r²SCAN gives Sc5Si2S2 [Cmce] a number of 3d electrons per scandium atom in filled states of 2.0, a scandium 3d band centre (filled states only, Fermi level at zero) of -2.28 eV, a number of 3p electrons per silicon atom in filled states of 3.3, a silicon 3p band centre (filled states only, Fermi level at zero) of -2.94 eV, a number of 3p electrons per sulfur atom in filled states of 4.8 and a sulfur 3p band centre (filled states only, Fermi level at zero) of -5.29 eV.
r²SCAN+rVV10 gives C4H4O3N2 [P-1] a ⟨V_Bader⟩(C) of 6.5 Å^3, a ⟨V_Bader⟩(H) of 2.8 Å^3, a ⟨V_Bader⟩(O) of 16.2 Å^3 and a ⟨V_Bader⟩(N) of 13.2 Å^3.
r²SCAN+rVV10 gives AcH2At [P-3m1] a splitting of the top two valence bands of 0.00 eV.
r²SCAN gives Ti5VRh6 [Immm] a net magnetization of 0.00 Bohr magnetons per atom.
r²SCAN+rVV10 predicts that Ni1 Se4 V2 [P-3m1] has an unsigned quadrupole coupling constant (QCC) of V of 5.70 MHz and a frequency of the uppermost V NQR line of 1.22 MHz.
r²SCAN gives Ga1 S2 Y3 [Immm] a ρλ along the worst axis of 48.5 ×10⁻¹⁶ Ω m².
r²SCAN gives Mn1 Rh5 Sc4 [P4/mmm] a ⟨V_Bader⟩(Sc) of 10.0 Å^3, a ⟨V_Bader⟩(Mn) of 11.5 Å^3 and a ⟨V_Bader⟩(Rh) of 21.8 Å^3.
r²SCAN predicts that Co1 La6 Pd1 Rh2 [R3] has an imaginary dielectric function ε_2 (interband only) at 3 eV of 14 and an imaginary dielectric function ε_2 (interband only) at 5 eV of 5.9.